Simulation summary

1. orthorhombic GeSi3 (Fmm2, orthorhombic): PBE (remark: doubtful: it includes the strain energy of another functional's geometry) E_form 0.11 eV per atom